DFT results

Q: What does OFR2 give for TaCo2Al5 in P2/m?
A: The electronic DOS in a window of about ±0.4 eV centered on the Fermi energy is 0.588 states/eV per atom.

Task: estimate the r²SCAN result for the (100) surface of RbAgO2 in Cmcm (11.6 Å film).
Answer: ionization energy 4.09 eV

Q: What does WC give for a (001)-oriented surface of Pt<sub>2</sub>GaSi (platinum gallium silicide) in P2<sub>1</sub>/m, No. 11 (d<sub>slab</sub> = 18.7 Å)?
A: The theoretical band gap E<sub>g</sub> is 0.00 eV.

Q: What does BEEF-vdW give for a (11-20)-oriented surface of CoNiCu<sub>4</sub> intermetallic in P3m1, No. 156 (d<sub>slab</sub> = 7.5 Å)?
A: The electronic DOS in a window of about ±0.2 eV centered on the Fermi energy is 0.712 states/eV per atom, the spin polarisation near the Fermi level is -56.30 % and the maximum site-projected spin moment is 1.827 μB.

Task: estimate the LDA result for zirconium replacing yttrium (Zr<sub>Y</sub>) in KYIn<sub>2</sub>Cl<sub>6</sub> (potassium yttrium indium chloride) in R3, No. 146 (1 of 4 replaced) (remark: doubtful: it includes the strain energy of another functional's geometry).
Answer: ΔE<sub>sub</sub> 2.76 eV

Task: estimate the MACE-MPA-0 (machine-learned potential) result for BaLa<sub>2</sub>Co intermetallic in P-3m1, No. 164.
Answer: formation energy -0.07 eV/atom

Q: What does GGA-PBEsol give for Zn substituting for Pt in Ti6PtSn in Pm-3 (1 in 4)?
A: The ΔE<sub>sub</sub> is 1.94 eV.

Task: estimate the GGA-PBEsol result for a neutral vacant molybdenum site (Va<sub>Mo</sub>) (site 1 of 2) in NbW<sub>3</sub>Mo<sub>2</sub>C<sub>3</sub> (niobium tungsten molybdenum carbide) in P3m1, No. 156 (36-atom host supercell).
Answer: electronic DOS in a window of about ±0.4 eV centered on the Fermi energy 0.455 states/eV per atom

Q: What does r2SCAN+D3(BJ)-ATM give for lithium hexachlorohafnate in R-3, No. 148 (remark: doubtful)?
A: The m<sub>e</sub>* is 2.94 m_0.

Q: What does r2SCAN+SOC give for bismuth replacing niobium (Bi<sub>Nb</sub>) in MAX-phase niobium gallium carbide (1 of 16 replaced)?
A: The electronic DOS in a window of about ±0.4 eV centered on the Fermi energy is 0.411 states/eV per atom.

Q: What does N12 give for Ag substituting for Rh (14-fold site) in Y2Rh5As2 in P4/mmm (1 in 20)?
A: The ΔE<sub>sub</sub> is 0.18 eV.

Task: estimate the WC result for ScBiSe<sub>3</sub> (scandium bismuth selenide) in P2<sub>1</sub>/m, No. 11 (remark: doubtful: it includes the strain energy of another functional's geometry).
Answer: formation energy -1.01 eV/atom

Task: estimate the HSE06+D3(BJ) result for ordered Hf<sub>0.75</sub>Zr<sub>0.25</sub>S<sub>1.25</sub>Te<sub>0.75</sub> in Pm, No. 6.
Answer: theoretical energy gap between occupied and unoccupied states 0.000 eV

Q: What does PET-OMAD-S (machine-learned potential) give for ordered Cd<sub>0.4</sub>Hg<sub>0.4</sub>Zn<sub>0.2</sub>S in Cm, No. 8?
A: The V/N is 23.7 A^3/atom.

Task: estimate the AM05 result for an ordered Rb<sub>0.5</sub>Na<sub>0.5</sub>PbAs(11-20) slab in P3m1, No. 156 (d<sub>slab</sub> = 10.7 Å).
Answer: conduction band minimum below the vacuum level 2.67 eV

Task: estimate the GGA-PBEsol result for a neutral vacant chromium site (Va<sub>Cr</sub>) in LaZr<sub>2</sub>CrN<sub>4</sub> (lanthanum zirconium chromium nitride) in P2<sub>1</sub>/m, No. 11 (32-atom host supercell).
Answer: electronic DOS in a window of about ±0.4 eV centered on the Fermi energy 0.438 states/eV per atom

Task: estimate the rev-vdW-DF2 result for I<sub>2</sub>NbSeTe in C2/m, No. 12.
Answer: m<sub>e</sub>* 0.63 m_0

Task: estimate the GGA-PBEsol result for a neutral native palladium interstitial (Pd<sub>i</sub>) in Y<sub>3</sub>Pd<sub>2</sub> intermetallic in R-3, No. 148 (in the yttrium-rich limit, using a cell of 30 atoms).
Answer: formation energy 0.73 eV

Q: What does HSE12s give for an Al<sub>3</sub>CoCu<sub>2</sub>Hf<sub>2</sub>Zr(010) slab in Amm2, No. 38 (d<sub>slab</sub> = 22.3 Å) (remark: doubtful: it includes the strain energy of another functional's geometry)?
A: The surface energy per unit area is 2.01 J m-2.

Q: What does vdW-DF2 give for a neutral vacant palladium site (Va<sub>Pd</sub>) (site 2 of 2) in Pt<sub>12</sub>Pd<sub>3</sub>Ga intermetallic in P4/mmm, No. 123 (32-atom cell, μ<sub>i</sub> = μ<sub>i</sub>(pure element)) (remark: doubtful: it includes the strain energy of another functional's geometry)?
A: The formation energy is -0.95 eV.

Task: estimate the HSE result for tin replacing germanium (Sn<sub>Ge</sub>) in L12 GeNi<sub>3</sub> (1 of 8 replaced) (remark: doubtful: it includes the strain energy of another functional's geometry).
Answer: ΔE<sub>sub</sub> 0.53 eV

Task: estimate the SevenNet-0 (machine-learned potential) result for a (001)-oriented surface of Ti<sub>3</sub>MoPt intermetallic in Cmcm, No. 63 (d<sub>slab</sub> = 4.4 Å).
Answer: surface energy per unit area 1.66 J m-2

Q: What does N12 give for magnesium replacing manganese (Mg<sub>Mn</sub>) (site 1 of 2) in CoMn<sub>2</sub>TiO<sub>6</sub> (cobalt manganese titanium oxide) in R3, No. 146 (1 of 8 replaced)?
A: The net spin magnetisation per cell is 13 μB and the maximum site-projected spin moment is 2.958 μB.

Q: What does GGA-PBEsol give for Pt<sub>5</sub>InGe (platinum indium germanide) in P4/mmm, No. 123?
A: The electronic DOS in a window of about ±0.4 eV centered on the Fermi energy is 0.472 states/eV per atom.